Crystal; Space group; Method; Result
orthorhombic CaAuCd; Pnma; r²SCAN; "imaginary part of the interband dielectric function at 0.5 eV 64; imaginary part of the interband dielectric function at 0.75 eV 44; imaginary part of the interband dielectric function at 1 eV 39; imaginary part of the interband dielectric function at 1.25 eV 22; imaginary part of the interband dielectric function at 1.5 eV 17; imaginary part of the interband dielectric function at 2 eV 15"
Sr6MgRu2O12; C2/m; r²SCAN; "C44 67.3 GPa; C55 67.5 GPa; C66 84.0 GPa; C15 -0.1 GPa; C25 -0.7 GPa; C35 0.1 GPa"
rhombohedral Cs3Tl3CdBr8; R-3m; r²SCAN+rVV10; "mean Bader atomic volume of cesium 39.1 Å³; mean Bader atomic volume of thallium 34.1 Å³; mean Bader atomic volume of cadmium 17.5 Å³; mean Bader atomic volume of bromine 40.7 Å³"
orthorhombic C8H3ClN3OS4; Pna21; r²SCAN+rVV10; density of electronic states at ε_F 0.14 per eV per atom
monoclinic Y6InSi2Te3; C2/m; r²SCAN+rVV10; density of electronic states at ε_F 0.33 per eV per atom
hexagonal Ca7Pd3; P63mc; r²SCAN; "imaginary part of the interband dielectric function at 3 eV 4.1; imaginary part of the interband dielectric function at 5 eV 2.4"
Sr2DyCu2GaO7; Ima2; r²SCAN+U; heat of formation -2.44 eV atom⁻¹
monoclinic CsLaCuO3; C2/m; r²SCAN; "m_h* (∥ b) 0.29 m₀; hole effective mass at 3° from the a* axis 11 m₀"
monoclinic Li4VO4F; Cc; r²SCAN shifted to the HSE06 gap; "long-wavelength refractive index 1.73; high-frequency dielectric constant 2.99; RI at 589 nm 1.76; Δn(λ → ∞) 0.022; optical anisotropy Δn (589 nm) 0.024; Abbe value 32"
monoclinic Mg2Au2Ga3; C2/m; r²SCAN; "hyperbolic bandwidth 0.00 eV; ⟨ε_2^inter⟩ (800–2500 nm) 46"
orthorhombic CaAuZn; Pnma; r²SCAN; "optical reflectivity R at 450 nm 65 %; optical reflectivity R at 550 nm 58 %; optical reflectivity R at 633 nm 52 %; optical reflectivity R at 650 nm 53 %"
cubic MgPd2Ga; Fm-3m; r²SCAN; "closest Mg–Pd contact distance 2.68 Å; closest Pd–Ga contact distance 2.68 Å"